HSE06 ΔSCF on r2SCAN+rVV10 geometries predicts that a surface O atom (bonded to H and 2 Al, and to Hf of the adsorbate; donating an H bond to O; 1.2 Å below the adsorbate-free surface's top heavy atom) beside intact adsorbed Hf(NEtMe)4 on amorphous Al<sub>2</sub>O<sub>3</sub> with 7.2 OH groups/nm² (surface coverage 0.45 nm⁻²) (remark: its lab check passed, but had no case like this; one small patch, and a learned potential made the glass; the surface is metastable, as it has a lower form; at best metastable, as a reacted form is lower) has an E<sub>B</sub>(O 1s) (adsorbate-free surface E<sub>vac</sub> = 0, calibrated to one experimental line) of 537.15 eV and a ΔE<sub>B</sub>(O 1s) relative to the substrate line of 1.16 eV.
r2SCAN+rVV10//rev-vdW-DF2 gives SiH<sub>3</sub>Cl* dissociation into SiH<sub>3</sub>* and Cl* on Si-terminated TaSi<sub>2</sub>(10-12) with 6.5 preadsorbed I atoms per nm² (slab area 1.53 × 10⁻¹⁴ cm² per cell) (remark: the same calculation in rev-vdW-DF2 missed its lab check on clean surfaces' barriers; the surface itself rearranges; an adsorbed state may be short-lived; the barrier may be far too high, as the path may not begin at the reactant's lowest pose; the search may have missed a lower arrangement of the layer) an activation barrier relative to the adsorbed reactant of 1.83 eV.
r2SCAN + T-matrix and Boltzmann transport predicts that a magnesium substitutional on tin in tetragonal rutile SnO<sub>2</sub> (orientation-averaged, 1E20 defects/cm3, defect charge -1 e, 1 unpaired e⁻, free-carrier scattering not included) (remark: this method missed its lab check on dopants that give free carriers; the defect's scattering is probably a little low; leaves out scattering by the defect's spin or reorientation; the change in the bonds probably reaches beyond the atoms calculated; sensitive to a small gap between the defect's levels) has a phononic thermal conductivity k<sub>ph</sub> at 200 K of 46.9 W m-1 K-1, a phononic thermal conductivity k<sub>ph</sub> at 400 K of 24.9 W m-1 K-1 and a phononic thermal conductivity k<sub>ph</sub> at 600 K of 17.1 W m-1 K-1.
optB88-vdW//rev-vdW-DF2 predicts that the reaction SiH2I2* → SiH2I* + I* on Ru/Si-terminated CsCl-type RuSi(110) precovered with 7.2 Cl per nm² (0.97 nm² cell) (remark: the same calculation in rev-vdW-DF2 missed its lab check on clean surfaces' barriers; the surface itself rearranges; any barrier to entering the layer is left out; only an estimate, as no saddle converged) has a TS energy vs. gas-phase reactant of -0.42 eV.
rev-vdW-DF2 gives Ir substituting for one Si atom at a depth of 0.5 Å in Si-terminated tetragonal MoSi<sub>2</sub>(112) (remark: metastable, as a structure with a displaced host atom lies lower) a signed vertical distance of Ir above the clean slab's top atoms of -0.15 Å, a displacement Δr of Ir from its nominal lattice site of 0.33 Å, a r(Ir–nearest Si) of 2.34 Å, a r(Ir–nearest Mo) of 2.75 Å, a q<sub>Bader</sub>(Ir) of -1.20 e and a maximum relaxation distance of any host atom of 0.54 Å.
ωB97M-V//ωB97X-D3(BJ) gives InCl<sub>3</sub> + GeH<sub>3</sub> → InCl<sub>2</sub> + GeH<sub>3</sub>Cl (abstraction, gas phase) an enthalpy of reaction at 298 K of -47.7 kJ/mol, a Gibbs free energy of the products relative to the reactants at 100 °C and 1 bar of -51.5 kJ/mol, a Gibbs free energy of the products relative to the reactants at 200 °C and 1 bar of -52.7 kJ/mol, a Gibbs free energy of the products relative to the reactants at 300 °C and 1 bar of -54.0 kJ/mol and a Gibbs free energy of the products relative to the reactants at 400 °C and 1 bar of -55.2 kJ/mol.
r2SCAN+rVV10//rev-vdW-DF2 gives TiF adsorbed on Al-terminated Al<sub>3</sub>Ti(110) precovered with 10.7 C per nm² (slab area 1.4 × 10⁻¹⁴ cm² per cell) (remark: the same calculation in rev-vdW-DF2 missed its lab check on clean surfaces; the surface itself rearranges; the layer has a lower arrangement that the search missed; may include a further rebuilding of the surface) an E<sub>f</sub> [reference phases: Ti(s), HF(g), H<sub>2</sub>(g)] of -4.13 eV.
transition-state theory with Eckart tunneling on PBE0-D3(BJ)//ωB97X-D3(BJ) predicts that the gas-phase protolysis WH2Cp2 + H2O2 → WH(OOH)Cp2 + H2 (remark: the same calculation in ωB97M-V missed its lab check on rates) has a log10 k at 100 °C (high-pressure limit, k in cm³ molecule⁻¹ s⁻¹) of -41.3, a log10 k at 200 °C (high-pressure limit, k in cm³ molecule⁻¹ s⁻¹) of -35.4, a log10 k at 300 °C (high-pressure limit, k in cm³ molecule⁻¹ s⁻¹) of -31.6 and a log10 k at 400 °C (high-pressure limit, k in cm³ molecule⁻¹ s⁻¹) of -28.8.
transition-state theory on r2SCAN+rVV10 predicts that a single Bi adatom on uncoated GaAs(110) (remark: this method missed its lab check on barriers) has an adatom hop rate per path along the easy diffusion direction at 25 °C of 350000 s⁻¹, an adatom hop rate per path along the easy diffusion direction at 100 °C of 7.6e+06 s⁻¹, an adatom hop rate per path along the easy diffusion direction at 250 °C of 2.5e+08 s⁻¹ and an adatom hop rate per path along the easy diffusion direction at 400 °C of 1.7e+09 s⁻¹.
r2SCAN with HSE06 band edges gives manganese at an interstitial site in HfZrO<sub>4</sub> (hafnium zirconium oxide) in P-1 (ordered alloy, at the chemical-potential limit that minimizes the defect formation energy, μ_Mn = 0 eV referenced to the element) (remark: a lower state may be missing; the defect may not keep this charge in a larger cell; not checked against measurements) a defect formation energy at the valence band maximum (q = -3) of 18.90 eV.
optB86b-vdW on r2SCAN geometries predicts that indium impurity atoms dissolved in TaN (tantalum nitride) in P-6m2 (Δμ<sub>i</sub> ≤ 0 and vacancy E<sub>f</sub> ≥ 0 as the only bounds on the rich limits, no limits from other compounds) (remark: the same calculation in r2SCAN missed its lab check; may not be converged with the cell's size; this route is in doubt) has a Ta-rich equilibrium activation enthalpy of diffusion via V_N, with its most stable site as the zero of energy of 10.85 eV and an activation energy for N-vacancy-mediated diffusion at equilibrium under N-rich conditions, referenced to the most stable site of 18.86 eV.
B3LYP-D4/C-PCM predicts that the second transition state in the aqueous cleavage of the Hf-N bond of HfF3-NH2 (a cluster model of the oxidised surface of a nitride of Hf) by HF2⁻ (3 further explicit waters, etchant at 1 mol/L, a path on which the metal first binds the new group; at this point: Hf-F forms) has a Hf–N_LG distance (LG: leaving group) of 2.359 Å, a magnitude of the unstable-mode frequency of 140 cm^-1, a length of the forming Hf–F bond of 2.872 Å and an entering group–reaction centre–leaving group angle of 64 °.
HSE06 ΔSCF predicts that a Si atom (bonded to 1 O at 1.62 Å and 3 N at 1.72 to 1.79 Å; bonded to the added O; 3.1 Å into the amorphous Si3N4 from the interface) at interstitial O (charge 0; 2.4 Å into the amorphous Si3N4 from the interface) in a stack of SiO<sub>2</sub>/Si<sub>3</sub>N<sub>4</sub> (remark: atoms' shifts narrowly missed their lab check; one small model of the interface; atoms move off their sites; the frozen core made Si's shifts 12% too large in test molecules) has a Si 2p BE shift vs. the same atom without the defect of 0.27 eV.
RPBE//rev-vdW-DF2 gives the surface reaction Rh(acac)3(ads) → Rh(acac)2(ads) + acac(ads) on Rh(111) at an initial B coverage of 23.5 nm⁻² (1.57 nm² cell, acac: acetylacetonate) (remark: the layer has a lower arrangement that the search missed; the surface itself rearranges; the search may have missed a lower arrangement of the layer; DFT didn't follow the whole path) a TS energy vs. gas-phase reactant of 1.78 eV.
ωB97M-V/C-PCM//B3LYP-D4 gives Si–O bond cleavage in SiF<sub>3</sub>-OSiH<sub>3</sub> (a cluster model of SiO<sub>2</sub>) by OH⁻ in aqueous solution (explicit solvation by 4 further H2O, 1 mol dm⁻³ etchant, by an associative mechanism) (remark: this method missed its lab check) a relative Gibbs energy of the pre-reactive complex (25 °C, separated reactants as zero) of 36.3 kJ/mol, a relative free energy ΔG of the adduct IM1 at 25 °C (separated reactants taken as zero) of -81.0 kJ/mol, a Gibbs energy at 25 °C of the second transition state, where the silicon–oxygen bond forms, referenced to infinitely separated reactants of -51.1 kJ/mol, a ΔG of the second intermediate vs. separated reactants (adduct, 25 °C) of -53.8 kJ/mol, a relative Gibbs energy of intermediate 3 (adduct, 25 °C, separated reactants = 0) of -14.6 kJ/mol and a free energy of the adduct INT4 relative to the isolated reactants at 25 °C of -36.0 kJ/mol.
PBEsol on rescaled r2SCAN geometries gives cleavage fracture on a (10-10) plane decorated with S_N substitutional defects in AlN (aluminum nitride) in P6<sub>3</sub>mc (wurtzite phase, S areal density 1.62 nm⁻², i.e. 1 per 4 in-plane primitive cells, no net charge, cleavage between atomic layers separated by 1.79 Å, mixed Al/N termination on each side) (remark: not checked against measurements; may depend on the slab's thickness) a relaxed ΔW<sub>sep</sub> per S atom (bulk-to-surface E<sub>seg</sub>, negative if embrittling) of -4.06 eV, a relative change in relaxed work of separation with respect to the pure crystal of -22.3 % and a relaxed work of separation W<sub>sep</sub> (both surfaces combined) of 3.64 J/m².